DFT results

Formula, Symmetry, Functional, Calculated band gap Eg [eV]
VTi5ZrN7, R3m, HSE06, 0.00